First-principles data

At the HSE12s level, the (11-20) face of Cd5SSe3Te (R3m) (8.6 Å film) shows a calculated band gap of 2.2 eV.

According to r2SCAN meta-GGA, a freestanding sheet of PtVSe3Te (Pm) (1 layer) has a calculated band gap of 0.0 eV.

At the HSE06 hybrid DFT level, Ni8Co4Mn (C2/m) shows a calculated band gap of 0.0 eV.

According to HSE06 hybrid DFT, RhLaGe (I41md) has a calculated band gap of 0.0 eV.